Computed values

| Crystal | Case | Theory | Remark | Result |
|---|---|---|---|---|
| C interstitial at the asymmetric Σ27 (1 -4 1)/(-11 -4 5) grain boundary in bcc Mo (θ = 35.4°) | rank 57 among 67 sites, lowest MLIP energy first, solute density 0.79 nm⁻² | r2SCAN + Landauer transport | this method missed its lab check on pure metals' clean boundaries | additional specific resistance due to the solute 0.033 fΩ m²; RA 0.977 fΩ m²; average electron reflection coefficient, incident from the (1 -4 1) grain 54.7 %; average electron reflection coefficient, incident from the (-11 -4 5) grain 54.0 %; Landauer conductance per unit area 0.5565 ×10¹⁵ S/m² |
| O impurity at the hcp Ru (10-11)[1-210] symmetric tilt GB | interstitial solute, areal density 2.53 nm⁻² | r2SCAN + Landauer transport | this method missed its lab check on pure metals' clean boundaries; may not be converged | additional specific resistance due to the solute 0.229 fΩ m²; RA 0.514 fΩ m²; 1 − T̄ (T̄ = mean electron transmission probability) 45.5 %; Landauer conductance per unit area 0.8857 ×10¹⁵ S/m² |
| Σ75 52.2° asymmetric (3 -4 0)/(2 -11 10) GB in fcc Cu with segregated C | lowest-energy configuration from the search, coverage 8.34 nm⁻² | r2SCAN + Landauer transport | this method missed its lab check on pure metals' clean boundaries; the solute changed the boundary's structure; a lower structure may exist | additional specific resistance due to the solute 0.38 fΩ m²; RA 0.576 fΩ m²; 1 − T̄ (T̄ = mean electron transmission probability) 40.2 %; Landauer conductance per unit area 0.6981 ×10¹⁵ S/m² |
| S substituting for Ni at the Σ3 (111)[1-10] symmetric tilt grain boundary in CsCl-type NiAl | 1.76 solute atoms per nm² | r2SCAN + Landauer transport | this method missed its lab check on pure metals' clean boundaries; may not be converged | additional specific resistance due to the solute 0.449 fΩ m²; RA 1.15 fΩ m²; 1 − T̄ (T̄ = mean electron transmission probability) 55.4 %; Landauer conductance per unit area 0.4820 ×10¹⁵ S/m² |
| Al-decorated Σ3(111)/[1-10] coherent twin GB in fcc-Ir | solute in place of Ir, solute density per area 3.12 nm⁻² | LAK + Landauer transport | the same calculation in r2SCAN missed its lab check on pure metals' clean boundaries; may not be converged | additional specific resistance due to the solute 0.293 fΩ m²; RA 0.392 fΩ m²; 1 − T̄ (T̄ = mean electron transmission probability) 42.1 %; Landauer conductance per unit area 1.074 ×10¹⁵ S/m² |
| Si-doped Σ3 (112)[1-10] symmetric tilt grain boundary of fcc Rh | solute in place of Rh, solute density per area 2.83 nm⁻² | r2SCAN + Landauer transport | this method missed its lab check on pure metals' clean boundaries; may not be converged | additional specific resistance due to the solute 0.109 fΩ m²; RA 0.476 fΩ m²; 1 − T̄ (T̄ = mean electron transmission probability) 52.4 %; Landauer conductance per unit area 1.100 ×10¹⁵ S/m² |
| RuAl (CsCl prototype) with Ru-for-Al substitution at the asymmetric (3 -4 0)/(2 -11 10) CSL boundary (Σ75, 52.2°) | areal antisite concentration of 1.5 nm⁻², lowest-energy geometry obtained | LAK + Landauer transport | the same calculation in r2SCAN missed its lab check on pure metals' clean boundaries; includes any change in the boundary's own structure; without spin, though a magnetic state lies lower | additional specific resistance due to the solute 0.032 fΩ m² |
| interstitial H at the Σ11 (113)[1-10] symmetric tilt grain boundary in L12 Al3Sc | solute coverage 0.9 atoms/nm² | r2SCAN + Landauer transport | this method missed its lab check on pure metals' clean boundaries; may not be converged | additional specific resistance due to the solute -0.24 fΩ m²; RA 1.50 fΩ m²; 1 − T̄ (T̄ = mean electron transmission probability) 46.2 %; Landauer conductance per unit area 0.3077 ×10¹⁵ S/m² |